DFT results

TM run on rhombohedral Pt4Ni3 (R3), FM finished: magnetic moment per atom = 0.54 μB/atom
MS-PBEl run on trigonal Cu2VAlO4 (P-3m1) finished: magnetic moment per atom = 0.25 μB/atom
GGA-PBEsol run on Zr4CrCN4 (I4mm) (remark: doubtful) finished: magnetic moment per atom = 0.29 μB/atom
GGA-PBEsol run on tetragonal ordered EuS0.5Te0.5 (P4/mmm), +1% axial strain in the [100] direction finished: magnetic moment per atom = 3.48 μB/atom
rev-vdW-DF2 run on tetragonal MnRuSe2 (P-4m2) finished: magnetic moment per atom = 0.52 μB/atom
r²SCAN run on Pb4Fe3O8Cl (P4/mmm), at 12 GPa finished: magnetic moment per atom = 0.77 μB/atom
vdW-DF-cx run on trigonal Ba3Ta2CrO9 (P-3m1) finished: magnetic moment per atom = 0.13 μB/atom
vdW-DF-cx run on Rh2Ni3 (I4/mmm) finished: magnetic moment per atom = 0.22 μB/atom
GGA-PBEsol run on tetragonal RuNi2Pt2Pd (P4mm) (remark: doubtful) finished: magnetic moment per atom = 0.13 μB/atom
r²SCAN run on tetragonal Ru3Co2 (I4/mmm), +1.2% axial strain in the [001] direction (remark: doubtful: it relaxed to a cell whose proportions differ from the given one's by over 8%) finished: magnetic moment per atom = 1.03 μB/atom
r2SCAN-L run on Cu4NiSi2S7 (C2), at 3 GPa finished: magnetic moment per atom = 0.13 μB/atom
GGA-PBEsol run on trigonal Co2O (P-31m) finished: magnetic moment per atom = 1.39 μB/atom
HSE run on monoclinic CoPdFe6Pt2Ni6 (Cm) finished: magnetic moment per atom = 1.69 μB/atom
optPBE-vdW run on Fe2Pt5Zn (I4/mmm) finished: magnetic moment per atom = 0.82 μB/atom
LDA run on tetragonal CoPd2AuIn2 (P-4m2) finished: magnetic moment per atom = 0.20 μB/atom
r²SCAN run on cubic manganese aluminum (MnAl) (Pm-3m), uniaxial [111] strain of +1.5%, laterally clamped finished: magnetic moment per atom = 1.60 μB/atom
GGA-PBEsol run on orthorhombic NbVZr2Ti4As4 (Amm2) finished: magnetic moment per atom = 0.10 μB/atom
optPBE-vdW run on triclinic iron tungstate (FeWO4) (P-1) finished: magnetic moment per atom = 0.67 μB/atom
HSE run on cubic MgMnRh2 (Fm-3m), in the MgTaRh2 lattice finished: magnetic moment per atom = 1.19 μB/atom
TASK run on rhombohedral C6H18Cr2N12 (R-3), at 4 GPa finished: magnetic moment per atom = 0.16 μB/atom
HSE run on tetragonal CrPt4CoP (P4/mmm) finished: magnetic moment per atom = 0.82 μB/atom
GGA-PBEsol run on rhombohedral NiGaPb2O6 (R3) finished: magnetic moment per atom = 0.20 μB/atom
HSE run on orthorhombic Fe5Co4Si3 (Imm2) finished: magnetic moment per atom = 1.67 μB/atom
r2SCAN+rVV10 run on MnZnF4 (Pnc2) (remark: not the ground state) finished: magnetic moment per atom = 0.83 μB/atom
HSE run on rhombohedral AgSmO2 (R-3m) finished: magnetic moment per atom = 1.25 μB/atom
GGA-PBEsol run on tetragonal ordered Zr0.5Ti0.5Co (P4/mmm), 67% unlike-species pairs, P4/mmm ordering finished: magnetic moment per atom = 0.29 μB/atom
MS-B86bl run on hexagonal Sc3RuCo2Ga3 (P-62m) (remark: doubtful) finished: magnetic moment per atom = 0.12 μB/atom
TM run on orthorhombic CrCo2 (Pnma), in the CrRh2 lattice (remark: doubtful) finished: magnetic moment per atom = 0.02 μB/atom
MS2 run on rhombohedral OsTlBr6 (R-3m) finished: magnetic moment per atom = 0.00 μB/atom
HISS run on triclinic TaVSn2Se8 (P-1) finished: magnetic moment per atom = 0.16 μB/atom
HSE run on monoclinic Ca2YRuO6 (C2/m) (remark: not the ground state) finished: magnetic moment per atom = 0.30 μB/atom
r²SCAN run on Fe5PdPt6 (Immm) finished: magnetic moment per atom = 1.57 μB/atom